DFT results

crystal	case	theory	remark	Ga 2p core-level binding energy shift relative to the Ga average in the defect-free film [eV]
non-crystalline InGaZnO4 formed by cooling at 3 kelvin per picosecond	Ga atom (with a share of the trapped electrons; neighbours O at 1.87, 1.89 and 1.93 Å; nearest metal In at 2.67 Å; 3.57 Å from the defect) at interstitial H (charge -1; as a hydroxyl; nearest metals Ga at 2.4 Å, In at 2.5 Å, Zn at 2.6 Å, In at 2.6 Å and Ga at 3.5 Å)	HSE06 ΔSCF on r2SCAN geometries	not checked against measurements; a learned potential made the glass; metals trap two of the electrons, and in HSE06 such forms are almost never as stable as charge +1; includes a lasting rearrangement of the glass; without the cell's charged background, about 0.2 eV higher per unit of positive charge	-0.28